1. CuAuSn [No. 139]: PBEsol average volume per atom 17.9 Å^3/atom
2. ordered Cd₀.₅Zn₀.₅Se [No. 156], (112̄0) surface plane, 8.2 Å film: r²SCAN electron affinity χ 3.89 eV
3. ordered Sn₀.₂₅Si₀.₂₅Ge₀.₅ [No. 186], (101̄0) surface plane, 14.3 Å film, hydrogen-capped: PBE E_vac − E_VBM 4.30 eV
4. ordered Zr₀.₅Ti₀.₅Si₂ [No. 38], neutral Zr on the Ti site, 30-atom cell: PBE mean outward NN displacement Δr around the defect 0.053 Å, maximum host-atom displacement 0.067 Å